| crystal | case | theory | remark | lower limit of log10 of the uptake-rate ratio Mo(110)/Si₂N₂O at 150 °C | lower limit of log10 of the uptake-rate ratio Mo(110)/Si₂N₂O at 250 °C | lower limit of log10 of the uptake-rate ratio Mo(110)/Si₂N₂O at 350 °C | upper limit of log10 of the uptake rate on Mo(110) over that on Si₂N₂O at 150 °C | upper limit of log10 of the uptake rate on Mo(110) over that on Si₂N₂O at 250 °C | upper limit of log10 of the uptake rate on Mo(110) over that on Si₂N₂O at 350 °C |
|---|---|---|---|---|---|---|---|---|---|
| bare Mo(110) versus amorphous Si2N2O with 1.7 NH2, 3.4 OH and 3.4 NH per nm² | initial uptake of bis(ethylbenzene)molybdenum with no inhibitor, at 10 Pa precursor | transition-state theory on optB88-vdW//r²SCAN+rVV10 (no better than guessing on published processes) | r2SCAN+rVV10 missed its lab check on sticking probabilities; first steps on ideal surfaces, not a film's selectivity; one patch of a glass that a learned potential made; the limits are for a further step that takes 1 s or no time; the slab has a lower form; this approach missed its lab check on selectivity; uptake on Mo(110) may be too high; uptake on Si2N2O is rough | 8.5 | 8.1 | 7.7 | 14.4 | 15.2 | 15.8 |